Computed values

r2SCAN+rVV10 predicts that the ligand transfer F* + GaCl3 → Cl* + GaFCl2, which hands Cl to a top Zr atom (originally bonded to 6 F) on (100) face of β-ZrF₄ (1.54 nm² cell) has a length of the newly formed Cl-Zr bond in the product of 2.32 Å.